Computed values

formula  symmetry  case  functional  result
Ba18Sr35SnO54  P1  -  DFT (r2SCAN)  average volume per atom 18.5 Å3/atom
marcasite-type osmium diphosphide  -  -  derived from HSE06, and from the study of doping limits (r2SCAN+rVV10, against HSE06's band edges)  doping-limit window width 3.14 eV
Fe2Co2Ge  R-3m  -  DFT (r2SCAN)  bulk elastic modulus 184 GPa
Bi3TeS6  P21/m  spin-unpolarized  r2SCAN+rVV10  average volume per atom 25.9 Å3/atom
MgSi  P21/m  -  DFT (LDA)  ρ 2.39 g/cc; formation energy ΔE_cp relative to the most competing phases 63 meV/atom; density of states at the Fermi level 0.27 per eV per atom
Ag16AuSn7Te8S16  Cm  -  r2SCAN+rVV10  magnetic moment 0.00 Bohr magnetons per atom
wurtzite-stannite Li2CdGeS4  -  (010) face  the study of adsorption in HSE06+D4 (starting from r2SCAN+rVV10's structures)  H adsorption energy (HSE06+D4) 1.35 eV
Ca3Zr2O7  Cmc21  -  DFT (r2SCAN)  bulk elastic modulus 144 GPa
neodymium oxysulfide  P-3m1  -  DFT (r2SCAN)  bulk elastic modulus 115 GPa
RbAu3Ga2  Pnma  (111) face  DFT (r2SCAN)  work function 3.39 eV
Cu2GeTeS2  Cc  -  DFT (r2SCAN)  bulk elastic modulus 71 GPa
Ni4InSb  P-6m2  -  DFT (r2SCAN)  bulk elastic modulus 162 GPa
SbAsSe3  Pnma  -  the single-layer tool (HSE06, on r2SCAN+D4's structure)  HSE06 band gap of the free-standing monolayer 1.32 eV
ZnNiGe2O6  C2/c  -  r2SCAN+U  average volume per atom 11.0 Å3/atom
LaCuSn2  P4/nmm  -  DFT (r2SCAN)  magnetic moment 0.00 Bohr magnetons per atom
Ag2BeSnTe4  I-4  -  DFT (r2SCAN)  electronic part of the relative permittivity at the r²SCAN level 10.82